{"formula": "orthorhombic CdBeTe2", "sg": "Pna2_1, No. 33", "case": "carriers: holes", "xc": "HSE06", "hole mass in HSE06, in the lightest direction [mₑ]": 0.35, "hole mass in HSE06, in the heaviest direction [mₑ]": 1.06, "assured density-of-states mass of the holes in HSE06 [mₑ]": 0.47, "complexity factor of the holes in HSE06": 0.9, "assured complexity factor of the holes in HSE06": 0.9, "least vertical distance from the holes' band to the next, near its edge, in HSE06 [eV]": 0.06}